Computed values

[PBE] Al4AsPSe3 (P-6m2, hexagonal): N(E) within ~0.2 eV of EF = 0.171 states/eV per atom
[PBEsol] In2Ga5P7 (R3m), +4.5% uniaxial strain along [1-100]: effective mass of electrons = 0.19 m₀
[PBE+D3(BJ)] In2SbAsSeTe5 (Pm), +2% biaxial strain in the (001) plane (remark: doubtful): N(E) within ~0.2 eV of EF = 0.243 states/eV per atom
[r2SCANh] potassium lithium selenide (K5LiSe3) (P-62m, hexagonal), pressurized to 2 GPa: calculated direct band gap = 2.473 eV
[PBE] niobium arsenide (NbAs) (P-6m2, hexagonal): elastic constant C33 = 327.8 GPa, elastic constant C44 = 165.4 GPa
[LDA] SnSi2O6 (C2), on the lattice of GeSi2O6 (remark: doubtful): orientationally averaged effective hole mass (harmonic average) = 2.411 m₀
[PBEsol] ruthenium oxide (RuO2) (P42/mnm, tetragonal): N(E) within ~0.2 eV of EF = 0.584 states/eV per atom
[PBE] SnSi2Ge3 (P3m1, trigonal), (11-20)-plane biaxial strain: -1.6%: unit cell dimension a = 4.049 Å, unit cell dimension c = 19.99 Å, calculated density = 4.536 g/cm^3, average nearest-neighbor distance ⟨dNN⟩ = 2.448 Å, minimum first-shell distance around Sn = 2.575 Å, longest center-to-vertex distance in the Sn coordination polyhedron = 2.648 Å
[PET-OMat-S (machine-learned potential)] zirconium titanium silicide (ZrTiSi2) (Pmmm, orthorhombic), pressurized to 4 GPa: volume = 16 Å^3/atom
[PBEsol] Ga2NAs (R3m), -0.75% uniaxial strain along [1-100]: calculated band gap Eg = 0.0 eV
[PET-OMat-S (machine-learned potential)] indium scandium aluminum nitride (In2Sc3Al3N8) (Pm, monoclinic): volume = 13 Å^3/atom
[PBEsol] double perovskite Cs2AgInF6 (Fm-3m, cubic): polycrystalline P-wave velocity = 3.484 km/s